{"compound": "ordered AlAs0.875P0.125", "space_group": "P3m1, no. 156", "method": "SevenNet-l3i5 (machine-learned potential)", "polycrystalline longitudinal sound velocity [km/s]": 5.655, "polycrystalline transverse sound velocity [km/s]": 3.033, "θ_D from the mean sound velocity [K]": 353.9}